Simulation summary

Q: What does HSE06 hybrid DFT give for a (11-20)-oriented surface of InSnBr3 (R3c, rhombohedral) (thickness t = 15.9 Å)?
A: The electron affinity is 3.32 eV.

Q: What does r2SCAN+D3(BJ) give for neutral interstitial hydrogen in Zn3Se2Te (P3m1, trigonal) (48-site supercell, all Δμ = 0 relative to the elemental phases) (remark: doubtful)?
A: The formation energy is 2.08 eV.

Task: estimate the r2SCAN meta-GGA result for Co substituting for Ni in Pt2NiZn (P4/mmm) (1 in 8).
Answer: density of states within about 0.4 eV of the Fermi level 0.617 states/eV per atom, spin polarisation near the Fermi level -43.17 %, net spin moment of the cell 11.36 μB and largest spin moment on one atom 2.295 μB

Task: estimate the rVV10 result for an atomically thin sheet of GeSe (germanium(II) selenide) (R-3m, rhombohedral) (4-layer slab) (remark: doubtful: the gap is so narrow that the bands may be inverted).
Answer: electron effective mass 0.13 m_e

Task: estimate the DFT (PBEsol) result for Sc5SiS5 (C2/m).
Answer: lowest optical phonon at the zone centre (negative if imaginary) 129.2 cm⁻¹

Q: What does DFT (PBEsol) give for tin-site cadmium in Ti5Sn3 (P63/mcm, hexagonal) (1 in every 12 substituted)?
A: The substitution energy is 1.48 eV.

Task: estimate the HSE06 hybrid DFT result for a (110) thin film of Fe5CoNi4 (t_film ≈ 8 Å, surface ∥ parent {310}_tet, Pt replacing the outermost Fe) (remark: doubtful: the cells may be in different spin or electronic states, so their differences needn't come from the stated change).
Answer: work function 4.57 eV

Q: What does DFT (PBEsol) give for Pb4Si4Ge3C5 (Imm2, orthorhombic)?
A: The volume is 18.5 Å³/atom.

Q: What does optB88-vdW give for neutral interstitial carbon in Ca4HfNb3N8 (R-3m, rhombohedral) (32-atom simulation cell)?
A: The density of states within about 0.4 eV of the Fermi level is 0.239 states/eV per atom.

Q: What does r2SCAN+SOC give for palladium-site platinum in LaPdGa (P-6m2, hexagonal) (5.56% Pt-doped)?
A: The density of states within about 0.4 eV of the Fermi level is 0.718 states/eV per atom.

Q: What does MACE-MPA-0 (machine-learned potential) give for SbInO3 (R3c, rhombohedral)?
A: The volume is 16.0 Å³/atom.

Task: estimate the r2SCAN meta-GGA result for In3Ga2AlGeSb5 (Fmm2, orthorhombic) (mid pair).
Answer: computed gap between filled and empty levels 0.000 eV

Task: estimate the r2SCAN meta-GGA result for a (10-11)-oriented surface of TiCo6Si6 (P6/mmm, hexagonal) (thickness t = 3.6 Å).
Answer: mean distance to the nearest neighbour 2.275 Å, distance between the film's outermost nuclei 4.473 Å and shortest distance between two atoms 2.233 Å

Q: What does DFT-LDA give for the (100) surface of Pt7AlGe2 (I4/mmm) (7.9 Å film)?
A: The work function is 5.23 eV.

Q: What does r2SCAN+rVV10 give for Ge2Bi2STe4 (R3m, rhombohedral)?
A: The lattice constant a is 4.186 Å and the lattice constant c is 53.15 Å.

Q: What does r2SCAN meta-GGA give for TaCrFe2Ir12 (Pmm2, orthorhombic) (remark: not the ground state)?
A: The density of states within about 0.4 eV of the Fermi level is 0.734 states/eV per atom, the spin polarisation near the Fermi level is 27.94 %, the largest spin moment on one atom is 3.314 μB and the energy of mixing from CrFeIr6 and TaFeIr6 in the Pmma structure is 7.454 meV/atom.

Task: estimate the revTPSS result for hafnium-site indium in RaSrHfSnO6 (F-43m, cubic) (1 in every 4 substituted) (remark: doubtful).
Answer: net spin moment of the cell 0.307 μB and largest spin moment on one atom 0.023 μB

Task: estimate the r2SCAN+rVV10 result for a (100)-oriented surface of CaPdMnGe2 (I-4m2, tetragonal) (thickness t = 8.3 Å).
Answer: magnetic moment 0.73 μB/atom

Task: estimate the SevenNet-0 (machine-learned potential) result for Ir5CuAl4 (P4/mmm, tetragonal).
Answer: shear modulus (Hill average) 38.47 GPa, Young's modulus (Hill average) 109.9 GPa, elastic constant C11 264.1 GPa, elastic constant C12 247.6 GPa, elastic constant C13 239.9 GPa and elastic constant C33 331.4 GPa

Q: What does DFT (PBEsol) give for the (110) surface of IrRhZnAl (F-43m) (4.2 Å film)?
A: The surface energy is 2.32 J/m2.

Task: estimate the DFT (PBEsol) result for a neutral gallium vacancy (4-fold site) in Ca2Pd4Ga3Sn (P-4m2, tetragonal) (30-atom simulation cell).
Answer: density of states within about 0.4 eV of the Fermi level 0.499 states/eV per atom

Q: What does DFT (PBEsol) give for a neutral magnesium vacancy (site 3 of 4) in ordered Mg0.8Cd0.2Te (Cm, monoclinic) (30-atom simulation cell) (remark: doubtful: the moment doesn't fit the electron count, so bands are partly filled on this k-mesh)?
A: The net spin moment of the cell is 1.546 μB and the largest spin moment on one atom is 0.171 μB.

Task: estimate the TASK result for ZrNb3N4 (P-6m2, hexagonal).
Answer: density of states within about 0.4 eV of the Fermi level 0.239 states/eV per atom

Q: What does r2SCAN meta-GGA give for La6Ga2BC (Cm, monoclinic)?
A: The density is 6.036 g/cm³, the mean distance to the nearest neighbour is 2.674 Å, the lattice constant a is 15.72 Å, the lattice constant b is 3.913 Å, the lattice constant c is 8.929 Å and the β of the conventional cell is 93.84 °.